DFT-r2SCAN run on Cu2 Ge1 Mn1 S4 (space group Pmn2_1, No. 31) finished: elastic constant (C44) = 25.8 GPa, elastic constant (C55) = 25.0 GPa, elastic constant (C66) = 26.8 GPa
r2SCAN+rVV10 run on Rb2 Sb4 Zn5 (space group Cmcm, No. 63) finished: permittivity at 633 nm (ε1) = 16, permittivity at 633 nm (ε2) = 14
DFT-r2SCAN run on novgorodovaite (Ca2(C2O4)Cl2·2H2O) finished: bulk modulus = 48 GPa
DFT-r2SCAN run on BaMg4Ge3 (space group P4/mmm) finished: volume = 23 Å³/atom
DFT-r2SCAN run on K2 Li1 O4 P1 (space group C2/m, No. 12) finished: distance to the next valence band = 0.06 eV
DFT-HSE06 run on Cs2 Cu1 F6 (space group I4/mmm, No. 139) finished: calculated least direct gap = 1.98 eV
r2SCAN+rVV10 run on Ba2InAsO (space group P21/m) finished: volume = 29 Å³/atom
DFT-r2SCAN run on Ag1 Ga5 Y1 (space group P4/mmm, No. 123) finished: formation energy = -0.2 eV/atom